crystal; symmetry; functional; result
YTiRuO6; Pmn21; HSE06 hybrid DFT; "theoretical min. direct gap 1.71 eV; theoretical E_gap with SO coupling 1.63 eV"
GaBaSiH; R3m; HSE06+D3; "theoretical min. direct gap 1.29 eV; calculated density 4.75 g/cm3; ΔE vs. competing phases 113 meV/atom"
GaBi2AsTe6; R-3; HSE06 hybrid DFT; theoretical min. direct gap 0.79 eV
Ga2In7CdON9; P1; r2SCAN meta-GGA; theoretical min. direct gap 0.31 eV
Mg4Li4Rb3H5F10; Cmmm; HSE06 hybrid DFT; "theoretical min. direct gap 7.16 eV; theoretical E_gap with SO coupling 7.16 eV"
ScCd6KTe8; P-3m1; HSE06 hybrid DFT; theoretical min. direct gap 1.87 eV
UCsO3; Pm-3m; HSE06 hybrid DFT; theoretical min. direct gap 3.72 eV
Ba2GeP4; I-42d; HSE06 hybrid DFT; theoretical min. direct gap 1.81 eV
SnBa3O; P6_3/mmc; HSEsol; "theoretical min. direct gap 0.47 eV; theoretical E_gap with SO coupling 0.29 eV; calculated density 5.72 g/cm3; ΔE vs. competing phases 29 meV/atom"
SnNaKSi3As6; C2/c; HSE06 hybrid DFT; theoretical min. direct gap 1.48 eV
HfGeS4; Pnma; HSEsol; "theoretical min. direct gap 1.68 eV; theoretical E_gap with SO coupling 1.68 eV; calculated density 3.81 g/cm3; ΔE vs. competing phases 92 meV/atom"
ordered HfTe0.75Se1.25; Pm; r2SCAN meta-GGA; theoretical min. direct gap 0.41 eV